DFT results

calcium magnesium aluminum selenide CaMg₂Al₂Se₆ (space group P1, no. 1) / DFT-HSE06 (remark: doubtful: the cell and its end members may not have kept one structure) / mixing enthalpy with respect to R3 Mg₃Al₂Se₆ and R3 Ca₃Al₂Se₆ 14.89 meV/atom